r2SCAN meta-GGA run on Ca5Bi2O5 in P4/mmm finished: width of the clear window above the lowest plasmon = 1.03 eV, width of the hyperbolic range of photon energy = 1.05 eV, chroma C* = 8, lightness L* = 87, redness a* = -1, yellowness b* = 8